Computed values

r2SCAN meta-GGA gives a (112) slab of NbGa₂Al in I-4m2 an electron work function of 4.27 eV.